Computed values

Ti2TaBa3O9 (Cmmm, #65), +1% strain applied along the [001] axis by SevenNet-l3i5 (machine-learned potential) => energy relative to the unstrained cell 0.865 meV/atom, uniaxial stress, positive in tension 2.020 GPa